Compound	Space group	Theory	Remark	Formation energy from the elements [eV/atom]
V₂TiS₅Te	P3m1	SOGGA	doubtful: it includes the strain energy of another functional's geometry	-0.90
Tl₃OI	Pm3̄m	HSE06 hybrid DFT	-	-0.41
Sc₄P₃S	Cmmm	r2SCAN meta-GGA	-	-1.88
CrFeB2	Amm2	HSE06 hybrid DFT	doubtful	-0.13
Pd₃Au₃Cu₃InSn₂	P1̄	r2SCAN meta-GGA	-	-0.21
Pd₃CuIn₂	P4/mmm	DFT-LDA	-	-0.42
Sc₂RuNi	Fm3̄m	HSE06 hybrid DFT	-	-0.69
VPt₂S₆	C2/m	HSE06+D3(BJ)	-	-0.66